Task: estimate the transition-state theory on r²SCAN+rVV10 result for the etch step (*O)(*Si)(*SiCl)SiCl + HCl(g) → (*Si)(*SiCl)SiCl2···*OH (HCl adding across the Si-O back bond; O inserted in one of its back bonds) on Si(100)-(2×1):Cl with one Cl per dimer atom (simulation box with 1.18 nm² in-plane area) (remark: this method missed its lab check on barriers).
Answer: base-10 logarithm of the reaction rate in s⁻¹ per unoccupied site, starting from the gaseous reactant at 1 Torr and 25 °C -18.0, base-10 logarithm of the reaction rate in s⁻¹ per unoccupied site, starting from the gaseous reactant at 1 Torr and 250 °C -9.2, base-10 logarithm of the reaction rate in s⁻¹ per unoccupied site, starting from the gaseous reactant at 1 Torr and 600 °C -4.4 and log10(k/s⁻¹) for barrier crossing from the adsorbed state at 25 °C -11.6